Calculated properties

| Compound | System | Method | Smallest bond length d(Si–O) [Å] | Length of the longest silicon–oxygen bond [Å] |
|---|---|---|---|---|
| α-cristobalite SiO₂(101) slab with a surface F density of 4.9 atoms/nm² | surface Si atom (bonded to 4 O; 2.9 Å below the surface's top heavy atom; one of 4 alike) | r²SCAN+rVV10 | 1.61 | 1.62 |